Calculated properties

Task: estimate the r2SCAN+rVV10 result for a freestanding Hf0.5Zr0.5O2 membrane with (001) faces and 2 cation layers, derived from the monoclinic P21/c polymorph (2 H2O adsorbed on each side of the slab per 27 Å² cell, alternating Hf and Zr cation planes) (remark: not checked against measurements; sensitive to the arrangement of H).
Answer: magnitude of the vacuum-level step across the film 0.12 eV

Q: What does DFT-r2SCAN give for oxygen vacancy (V_O) in amorphous aluminum tin zinc oxide with Al:Sn:Zn = 1:2:4 (averaged over sites, Fermi level at EC, chemical potential from ½O2) (remark: a learned potential made the glass; not checked against measurements)?
A: The formation energy of the defect in the +2 charge state is 3.61 eV and the formation energy of the defect in the 0 charge state is 3.48 eV.

Task: estimate the DFT-r2SCAN result for a Si dangling bond (backed by two O and one Si) with B in place of the Si near the interface of SiO2 on Si(001) (model 2) (0.9 Å into the a-SiO2 from interface 1) (remark: one site in one model; the defect moves or rebonds away from this site; not checked against measurements).
Answer: passivation reaction energy (negative if exothermic) exchanging atoms with α-rhombohedral B and Si (Fermi level at mid-gap of Si) 0.52 eV

Task: estimate the r2SCAN+rVV10 result for the band of the symmetric N-C stretch of CH3 bonded to N (one mode per cell) at the reacting site after the step SiMe3(NMe2) → SiMe3* + NMe2* on Mo(110)-(2×1)-O surface, 0.5 ML O in threefold hollows (1.1 nm² per periodic cell) (remark: not checked against measurements; the product may have lower forms).
Answer: IR band intensity per simulation cell (electric field along the surface normal) 13 km/mol

Task: estimate the DD-r2SCAN result for the nitrogen–nitrogen complex (N_C–N_i) in 4H-silicon carbide (C_k site, net magnetic moment 0 μB when the charge is +2 and 1 μB when it is +1) (remark: the pair isn't bound at some charges; such values missed their lab check).
Answer: vertical optical emission energy, conduction band to defect, charge +2 before capture 2.51 eV, vertical photoionization energy for electron emission from charge state +1 3.49 eV and Franck-Condon photoionization energy for hole release from charge +2 0.99 eV

Q: What does G0W0@ωB97X-D3(BJ)//ωB97X-D3(BJ) give for gaseous Si(nPr)F2 (name: difluoro(propyl)silicon) (remark: not checked against measurements)?
A: The vertical ionization energy from occupied level 13 (counted from the HOMO, degenerate levels as one) is 18.9 eV, the vertical ionization energy from occupied level 14 (counted from the HOMO, degenerate levels as one) is 20.1 eV, the vertical ionization energy from occupied level 15 (counted from the HOMO, degenerate levels as one) is 20.2 eV, the vertical ionization energy from occupied level 16 (counted from the HOMO, degenerate levels as one) is 22.7 eV, the vertical ionization energy from occupied level 17 (counted from the HOMO, degenerate levels as one) is 25.4 eV and the vertical ionization energy from occupied level 18 (counted from the HOMO, degenerate levels as one) is 37.0 eV.

Task: estimate the r2SCAN ΔSCF on r2SCAN+rVV10 geometries result for an I atom (bonded to Hf of the surface; accepting an H bond from O) of reacted HI (split into I (on Hf) and H (on O)) on bare, unpassivated (-111) surface of the monoclinic polymorph of HfO2 (at a coverage of 0.76/nm²) (remark: its lab check passed, but had no case like this; other products may be lower).
Answer: I 3d5/2 binding energy (referenced to the vacuum level of the adsorbate-free surface, calibrated to one measured line) 624.14 eV

Task: estimate the RPBE result for interfacial diffusion of Zr at the Cu(111)/TaN(0001) coincidence interface with N-terminated WC-type TaN (lattices matched 4:3 by surface cells, in-plane rotation 30°, TaN lattice strained to fit by -0.6% and -0.6%) (remark: the same calculation in r2SCAN missed its lab check; an idealized interface).
Answer: relative stability of substitutional Zr (energy above the lowest-energy Zr state there) 0.08 eV and energy difference between the substitutional Zr–vacancy pair on Cu sites and the most stable state of Zr there 0.00 eV